formula  symmetry  theory  result
palladium silver telluride Pd5AgTe  P4/mmm, no. 123  HSE  DOS within ~0.2 eV of EF 0.323 states/eV per atom; polycrystalline shear modulus in the Voigt-Reuss-Hill approximation 43.33 GPa; aggregate Young's modulus Y (VRH) 117.5 GPa; c11 171.2 GPa; c12 113.6 GPa; c13 117.3 GPa
PbSi5C6  C222  r²SCAN  conduction-band effective mass 0.37 m0
copper rhodium sulfide CuRhS2  R-3m, no. 166  r2SCAN-L  ΔEf -0.46 eV atom⁻¹
Mg-Sc-Zr compound MgSc2Zr  P4mm, no. 99  PET-MAD-S 1.6 (machine-learned potential)  K0 54 GPa